Crystal & System & Method & Remark & Stable charge state q at E$_F$ = E$_V$ (amorphous InGaZnO$_4$) [e] & Stable charge state at the CBM of amorphous InGaZnO$_4$ [e] \\
\hline
near-interfacial O_i defect in an a-SiO$_2$/a-InGaZnO$_4$ stack & 2.9 Å into the amorphous InGaZnO4 from interface 2, bonded to 2 O + 1 Zn at charge +2, bonded to 1 In + 1 Si + 2 Zn at charge -2 & TASK & one site in one model; shallow levels aren't counted; includes a wider rearrangement of the stack; its depth differs with its charge & 1 & -2 \\
near-interface O vacancy with added NH, for a-Al$_2$O$_3$ on a-InGaZnO$_4$ & 6.4 Å into the amorphous InGaZnO4 from interface 1 & TASK & one site in one model; shallow levels aren't counted; the passivant doesn't stay bonded at the defect; includes a wider rearrangement of the stack & 4 & 0.00 \\